DFT results

[transition-state theory on r2SCAN+rVV10] (101) α-cristobalite SiO2 bearing 4.9 CH3 groups bonded to Si per nm², etch step (*O)3Si(CH3) + HF(g) + HF(g) → (*O)3SiF + CH4(g) + HF(g) (HF replacing CH3, with a second HF as the proton's relay), 1.63 nm² cell (remark: this method missed its lab check on barriers): decadic logarithm of the barrier-crossing rate constant in s⁻¹ from the adsorbed state at 25 °C = -23.5, decadic logarithm of the barrier-crossing rate constant in s⁻¹ from the adsorbed state at 250 °C = -8.5, decadic logarithm of the barrier-crossing rate constant in s⁻¹ from the adsorbed state at 600 °C = -0.6
[transition-state theory on HSE06-D3(BJ)//r2SCAN+rVV10 with a ωB97M-V cluster correction] Ge(100)-(2×1) passivated with one Cl per dimer atom (two per dimer), etch step (*Ge)GeCl3 + Br(g) → *Ge• + GeBrCl3(g) (Br• breaking the last Ge-Ge back bond; once the site has reacted with 2 Cl2), 1.28 nm² cell (remark: r2SCAN+rVV10 missed its lab check on barriers; includes the strain of a crowded layer; semilocal DFT tends to lower or remove radicals' barriers): common logarithm of the elementary-step rate constant in s⁻¹ at 25 °C, referenced to the adsorbed state = 2.1, common logarithm of the elementary-step rate constant in s⁻¹ at 250 °C, referenced to the adsorbed state = 6.6
[transition-state theory on r2SCAN+rVV10] 2×2 adatom structure of clean Si(111), reaction Al(CH3)3(g) → Al(CH3)2* + CH3* (dissociative adsorption; Al(CH3)2 goes to the Si rest atom and CH3 to the Si adatom) at an adatom and the nearest rest atom (bare Si and bare Si), 1.54 nm² cell (remark: this method missed its lab check on barriers): log k (base 10, s⁻¹) referenced to the adsorbed state, T = 400 °C = 11.1, log k (base 10, s⁻¹) referenced to the adsorbed state, T = 600 °C = 11.5, log k (base 10, s⁻¹) referenced to the adsorbed state, T = 800 °C = 11.7, log k (base 10, s⁻¹) referenced to the adsorbed state, T = 1000 °C = 11.9